| compound | case | functional | remark | energy per unit area for upward polarization relative to downward [J/m²] |
|---|---|---|---|---|
| TiN/o-Hf$_{0.5}$Zr$_{0.5}$O$_2$/TiN stack in short circuit ((001)-oriented Pca2_1 film, Ti-terminated (111) electrodes) | 8 cation planes thick, ordered alloy, rock-salt TiN strained to fit the film, single domain, polarization counted from cubic fluorite, with Ga in place of all the outermost cations and 1/2 O removed for each outermost cation at its top interface | PBEsol with a finer k-mesh on r²SCAN+rVV10 geometries | not checked against measurements; an interface reacted | -0.76 |